First-principles data

We ran PBEsol on CuSn2 in #12 and found that its mean distance from the Cu site to its 10 nearest neighbours is 2.823 Å.